First-principles data

When a metal with a share of the trapped electrons at interstitial H (charge -1; with two electrons trapped on metals) in amorphous indium gallium zinc oxide with an atomic ratio of In:Ga:Zn = 2:1:2 is calculated with r2SCAN ΔSCF (remark: not checked against measurements; a learned potential made the glass; some sites may ionize in a larger cell; most sites include a lasting rearrangement of the glass; most sites are probably less stable than at charge +1), the Ga 2p ΔBE spread (1σ over the 4 selected sites that are Ga) is 0.26 eV.

When a metal with a share of the trapped electrons at interstitial H (charge -1; with two electrons trapped on metals) in a-InGaZnO₄ (cooling rate 3 K/ps) is calculated with r2SCAN ΔSCF (remark: not checked against measurements; a learned potential made the glass; some sites may ionize in a larger cell; most sites include a lasting rearrangement of the glass; most sites are probably less stable than at charge +1), the Ga 2p ΔBE spread (1σ over the 11 selected sites that are Ga) is 0.28 eV and the Zn 2p ΔBE spread (1σ over the 6 selected sites that are Zn) is 0.14 eV.

When a metal with a share of the trapped electrons at interstitial H (charge -1; with two electrons trapped on metals) in amorphous In-Ga-Zn oxide (In:Ga:Zn = 1:3:6) is calculated with HSE06 ΔSCF on r2SCAN geometries (remark: not checked against measurements; a learned potential made the glass; some sites may ionize in a larger cell; some sites include a lasting rearrangement of the glass; most sites are probably less stable than at charge +1), the Ga 2p ΔBE spread (1σ over the 11 selected sites that are Ga) is 0.22 eV.

We ran LAK ΔSCF on r2SCAN geometries on the metal atom (of those within 4 Å) whose 1s level changes most at an O vacancy (charge +2) in amorphous gallium-zinc oxide (2:1 Ga:Zn) (remark: not checked against measurements; a learned potential made the glass; some sites include a lasting rearrangement of the glass) and found that its Ga 2p ΔBE spread (1σ over the 22 selected sites that are Ga) is 0.32 eV and its Zn 2p ΔBE spread (1σ over the 12 selected sites that are Zn) is 0.41 eV.

We ran LAK ΔSCF on r2SCAN geometries on the nearest metal to an H on metal at an O vacancy holding one H (charge -1; with two electrons trapped on metals) in amorphous In-Ga-Zn oxide (In:Ga:Zn = 1:1:2) (remark: not checked against measurements; a learned potential made the glass; most sites may ionize in a larger cell; some sites include a lasting rearrangement of the glass; most sites are probably less stable than at charge +1) and found that its Ga 2p ΔBE spread (1σ over the 10 selected sites that are Ga) is 0.24 eV.

We ran HSE06 ΔSCF on r2SCAN geometries on a metal with a share of the trapped electrons at an O vacancy holding one H (charge -1; with two electrons trapped on metals) in amorphous indium-gallium oxide (1:5 In:Ga) (remark: not checked against measurements; a learned potential made the glass; some sites may ionize in a larger cell; some sites aren't minima in HSE06; some sites include a lasting rearrangement of the glass; most sites are probably less stable than at charge +1) and found that its Ga 2p ΔBE spread (1σ over the 42 selected sites that are Ga) is 0.32 eV.

When the metal atom (of those within 4 Å) whose 1s level changes most at an O vacancy (charge +2) in amorphous indium gallium zinc oxide with an atomic ratio of In:Ga:Zn = 3:2:1 is calculated with LAK ΔSCF on r2SCAN geometries (remark: not checked against measurements; a learned potential made the glass; some sites include a lasting rearrangement of the glass), the Ga 2p ΔBE spread (1σ over the 9 selected sites that are Ga) is 0.51 eV.